First-principles data

Calculations on CsGeSbCl$_6$ (space group P312, #149) (at the lattice parameters of CsGeSbBr$_6$) with TASK yield a calculated lowest direct band-gap energy E$_{dir}$ of 3.805 eV.

With r2SCAN0, we obtain for SnSi$_4$O$_9$ (space group C2, #5) (P = 3 GPa) a calculated lowest direct band-gap energy E$_{dir}$ of 5.370 eV.

With HSE06, we obtain for NaScAg2Cl6 (space group R3) (at 6 GPa) a calculated lowest direct band-gap energy E$_{dir}$ of 4.634 eV and a hole effective mass (harmonic mean over directions) of 4.665 mₑ.

With r2SCAN+D3(BJ), we obtain for CCl3F3Si (space group C2/m) (at 3 GPa) a calculated lowest direct band-gap energy E$_{dir}$ of 6.655 eV.